| crystal | symmetry | theory | imaginary part of the dielectric constant due to interband transitions at 3 eV | imaginary part of the dielectric constant due to interband transitions at 5 eV |
|---|---|---|---|---|
| monoclinic PdSn4S3 | Pm, No. 6 | r²SCAN+rVV10 | 13 | 9.0 |
| Li2AgBi | F-43m | r2SCAN | 15 | 6.0 |